Computed values

[ωB97X-D3(BJ)] gaseous GeH2(OH)2⁻, doublet, anion of: dihydroxygermane (remark: the ion is at best metastable): highest Hirshfeld spin population of any monatomic H ligand on the central Ge atom = 0.05, Hirshfeld spin population ρs of each hydroxo group = 0.19
[ωB97X-D3(BJ)] gaseous GeH2(OMe), name: dihydrido(methoxo)germanium: highest Hirshfeld spin population of any monatomic H ligand on the central Ge atom = 0.08, Hirshfeld α − β electron population of the CH3O fragment = 0.13